Crystal	System	Method	Remark	Transition-state energy for polarization switching, relative to the initial polar state [meV per formula unit]	Energy offset of the reversed-polarization state from the starting state, without dopant migration [meV per formula unit]	Spontaneous polarisation along c, taken as half the switched charge [μC/cm²]
o-ZrO2 (Pca2₁, polar) with 3.12% of O sites vacant and uncompensated	(001) film strained -2% biaxially, Zr32O62 model cell, O migrating across the cation planes during uniform switching via Pbcm	r2SCAN+rVV10	not checked against measurements	102.4	2.1	63.3